Computed values

* monoclinic HfO2 in P21/c, Ti on Hf's site next to interstitial Li, charge -1, spin 1, about C1 symmetry, nucleus: Hf with 7 O at 2.06 to 2.25 Å, 3.53 Å from the atom with the most spin: DD-PBE0 on HSE06 geometries (remark: hardly checked against measurements for such a metal; the isotropic part lacks core polarization) ¹⁷⁷Hf Fermi contact hyperfine interaction 3.94 MHz, dipolar ¹⁷⁷Hf hyperfine coupling constant T (A∥ = a_iso + 2T) -0.10 MHz
* β-Ga2O3, Ga-site Ca adjacent to Ga-site Si, charge +1, spin 1/2, on the Ga site with 4 O at a mean 1.84 Å and the Ga site with 6 O at a mean 2.00 Å, about C1 symmetry, nucleus: Ca with 6 O at 2.18 to 2.32 Å, part of the defect, 2.32 Å from the atom with the most spin: DFT-HSE06 (remark: the isotropic part lacks core polarization) ⁴³Ca principal hyperfine constant A1 (smallest in magnitude) 1.88 MHz, intermediate-magnitude principal value of the ⁴³Ca hyperfine tensor 2.68 MHz, largest principal ⁴³Ca hyperfine interaction constant by absolute value 2.74 MHz
* Pca2₁ Hf0.5Zr0.5O2 with 12.5% Sc on cation sites, compensated by vacancies on 3.12% of O sites, (001) film at 0% biaxial strain, one quasi-random Hf14Zr14Sc4O62 cell, uniform polarization reversal with oxygen crossing the cation planes, through Pbcm: DFT (LDA) (remark: not checked against measurements) ferroelectric switching barrier 186.0 meV per formula unit, end-point energy difference of the switching path (final minus initial) at fixed dopant arrangement 16.9 meV per formula unit, spontaneous polarization Ps (half the switched charge along c) 75.9 μC/cm2
* CoF2(110), reaction Co(CH3)* + F* + Al(CH3)3(g) → Co(CH3)2* + AlF(CH3)2(g) at a top Co atom (originally bonded to 5 F), 1.25 nm² cell: HSE06-D3(BJ)//r²SCAN+rVV10 (remark: not checked against measurements) reaction energy ΔE for taking up the ligand 0.60 eV
* α-cristobalite SiO2(101) with 4.9 nm⁻² of single (non-geminal) silanols and 0.6 nm⁻² of added HF, recoil ejection of SiF from the surface, kick along the outward normal to the group SiF as a whole, which has 3 Si-O bonds to the surface and whose Si lies 3.13 Å below the highest atom, 1.63 nm² cell at 0 K: RPBE on r²SCAN geometries (remark: not checked against measurements) energy required to fully detach neutral SiF without re-optimisation of either fragment 14.77 eV
* clean RuO2(110) surface, ordered monolayer of the thiol C6H6S (R-SH → RS* + H*, R = phenyl, H* on a surface anion), 5.1 molecules per nm², 2 per cell: rev-vdW-DF2 (remark: this kind of calculation missed its lab check; r2SCAN+rVV10's magnetism here may be an artefact; such changes were mostly too negative; without spin, though the layer may be magnetic) Φ_coated − Φ_uncoated -2.05 eV
* zinc-blende GaSb in F-43m, Cu on Ga's site, charge -2, atom: Ga with 4 Sb at 2.63 to 2.67 Å, 4.3 Å from the defect: DFT-r2SCAN QTAIM atomic charge of Ga in the ground state 0.30 e
* luzonite Ga3AlAs4, Ga-site Co, an ordered alloy: r²SCAN with HSE06 band edges (remark: not converged with the cell's size; less sure for a partly filled d or f shell; this method missed its lab check) charge-state transition level (0/-) referenced to the VBM 0.11 eV, charge-state transition level (0/-) under the CBM 1.56 eV
* S at an O vacancy near the interface of SiO2 with the polar faces of 4H-SiC, 0.7 Å into the amorphous SiO2 from interface 2, the C face, (000-1), of 4H-SiC against SiO2: DFT-HSE06 (remark: one site in one model; not checked against measurements) energy released on binding a free S atom, with the defect in charge state +1 both before and after 4.19 eV, energy released on binding a free S atom, with the defect in charge state 0 both before and after 3.44 eV, energy released on binding a free S atom, with the defect in charge state -1 both before and after 3.16 eV, energy released on capture of an isolated sulfur atom from vacuum (EF − EV = 0 in 4H-SiC) 3.53 eV, energy released on binding a free S atom with the Fermi level in the middle of the 4H-SiC band gap 3.44 eV, E_bind(S) (isolated-atom reference, exothermic positive, EF = E_CBM of 4H-SiC) 3.44 eV
* otherwise uncovered (10-10) surface of InN, reaction Ga(CH3)2* → GaCH3* + CH3* (decomposition of an adsorbed fragment; the group's CH3 moves to a surface In atom that is three or more bonds from its site, and its Ga atom bonds to a surface N atom that is two bonds from its site) at two bonded surface atoms (In-H and N-Ga(CH3)2), 1.61 nm² cell: transition-state theory on rev-vdW-DF2//r²SCAN+rVV10 (remark: r2SCAN+rVV10 missed its lab check on barriers) lg(k/s⁻¹) at 400 °C 9.0, lg(k/s⁻¹) at 550 °C 9.6, lg(k/s⁻¹) at 700 °C 10.0
* S monomer on Pt(100): RPBE (remark: the same calculation in r2SCAN+rVV10 missed its lab check on barriers) activation energy for adatom hopping along the easiest direction 0.790 eV
* bare wurtzite ZnO(10-10), ordered monolayer of the alcohol C10H5F17O (R-OH → RO* + H*, R = 1H,1H,2H,2H-perfluorodecyl, H* on a surface anion), 1.99 molecules per nm², 1 per cell: rev-vdW-DF2 count of tail torsion angles in the gauche state 0 per cell, mean number of adsorbate–substrate bonds 2 per molecule, average adsorbate–substrate bond length d(O–Zn) 2.03 Å
* aqueous-phase reaction of F⁻/NH4⁺ with the low-k OSG model cluster Si(CH3)(OH)2–OSi(OH)3 that breaks the Si–O bond, 3 further explicit waters, etchant at 1 mol/L, its parts already together, associative path: ωB97M-V/SMD//B3LYP-D4 (remark: this method missed its lab check; the change with temperature is unreliable) ΔG‡ at 80 °C (maximum rise in G from the reactants or any prior minimum) 70.9 kJ/mol, base-10 logarithm of the per-bond Eyring rate in s⁻¹ at 80 °C and a pre-associated etchant concentration of 1 mol L⁻¹ 2.4
* Rh(111) slab, initially bare, with N surface coverage of 12.1 atoms per square nanometre, 0.75 nm² cell: rev-vdW-DF2//r²SCAN+rVV10 (remark: a rebuilt layer, which a real surface needn't reach; r2SCAN+rVV10 missed its lab check on level shifts; r2SCAN+rVV10's magnetism here may be an artefact) E_vac − EF 5.84 eV, work function change relative to the unmodified surface 0.39 eV
* theta-Al2O3, O-site N adjacent to Al-site Si, in its lowest form at each charge: DFT-HSE06 (remark: not checked against measurements) change in defect formation energy at -1.5% volumetric strain under hydrostatic deformation, charge state 0 -10 meV, change in defect formation energy at +1.5% volumetric strain under hydrostatic deformation, charge state 0 10 meV, change in defect formation energy at -2% biaxial strain in the (001) plane for charge state 0 40 meV, change in defect formation energy at +2% biaxial strain in the (001) plane for charge state 0 -22 meV, change in defect formation energy at -1% strain under uniaxial stress along [100], charge state 0 30 meV, change in defect formation energy at +1% strain under uniaxial stress along [100], charge state 0 -29 meV
* clean MgO(100), C atom (bonded to 2 C and F) of intact adsorbed hexafluorobutadiene, coverage 0.71 per nm²: PBEsol ΔSCF on r²SCAN+rVV10 geometries (remark: its lab check passed, but had no case like this; at best metastable, as a reacted form is lower) C 1s core-level binding energy (CLBE, from the surface's pre-adsorption vacuum level, aligned to one measured peak) 291.51 eV
* bare Ir(111), surface Ir atom (bonded to 9 Ir, and to Ga of the adsorbate; level with the adsorbate-free surface's top heavy atom; one of 3 alike) beside reacted GaEt3 (split into C2H5Ga (on Ir) and 2 × C2H5 (on Ir)), coverage 0.98 per nm²: r²SCAN+rVV10 (remark: other products may be lower) shortest Ir–Ir bond length 2.66 Å, maximum Ir–Ir bond length 2.78 Å, bond length between surface Ir and adsorbate Ga 2.54 Å
* an extra Ni atom in amorphous In2O3, charge +3, mean over cells: HSE06 on r²SCAN geometries (remark: not checked against measurements; a learned potential made the glass; a lower path may be missing) diffusion barrier for 10 Å of travel starting at the global-minimum site 2.87 eV
* AuAl2 in Fm-3m, vacancy-mediated migration of Na, on Al's site, paired with a vacancy of Al: optB86b-vdW on r²SCAN geometries (remark: the same calculation in r2SCAN missed its lab check) extrinsic diffusion activation energy (fixed vacancy concentration) 0.70 eV
* amorphous 5:1:3 indium-gallium-zinc oxide, O atom (of a hydroxyl; neighbours Ga at 1.91 Å (which has 5 O), Zn at 2.00 Å (4 O), Zn at 2.10 Å (5 O); H at 1.102 Å; 1.1 Å from the defect) at interstitial H (charge -1; as a hydroxyl; nearest metals Ga at 2.3 Å, Zn at 2.4 Å, In at 2.7 Å, Zn at 2.8 Å and In at 2.9 Å): LAK ΔSCF on r²SCAN geometries (remark: a learned potential made the glass; it may ionize in a larger cell; metals trap two of the electrons, and in HSE06 such forms are almost never as stable as charge +1; includes a lasting rearrangement of the glass; without the cell's charged background, about 0.2 eV higher per unit of positive charge) O 1s XPS binding energy shift vs. the mean over O atoms in the defect-free film 0.75 eV
* one S atom filling a single Al vacancy in the top atomic layer of the Al-terminated (100) facet of NiAl: r²SCAN+rVV10 on rescaled rev-vdW-DF2 geometries (remark: the same calculation in rev-vdW-DF2 missed its lab check on pure metals; metastable, as the impurity lies over 1 eV lower away from the site) energy of the impurity at this site relative to the same kind of site 5.7 Å deep (negative means more stable here) -2.62 eV
* reaction Cu(C2H5)* → Cu* + C2H5* on Al/Cu-terminated η2-CuAl(001) (axes b < c < a): harmonic transition-state theory on RPBE//rev-vdW-DF2 log10 kf(200 °C) in s⁻¹ 7.1, log10 kf(300 °C) in s⁻¹ 8.1, log10 kf(400 °C) in s⁻¹ 8.8, log₁₀(k_−1/s⁻¹), reverse step, per site with θ = 1 for each reacting adsorbate, T = 300 °C 7.9
* amorphous 10:1:1 indium-gallium-zinc oxide, O atom (bonded to 3 In and 1 Zn at 2.12 to 2.18 Å), defect-free, quenched sample 7: r²SCAN with semicore states (remark: such values missed their lab check; a learned potential made the glass) ¹⁷O C_Q 2.51 MHz
* hexagonal La2O3 in P-3m1, interstitial H next to interstitial O, charge -1, at a 6-fold site of O, C2h symmetry, local vibrational mode: the 2nd highest of 5, an asymmetric O-H-O stretch: RPBE at r²SCAN's lattice (remark: the structure may be metastable in r2SCAN) harmonic vibrational frequency (70-site supercell, single k-point) 1251 1/cm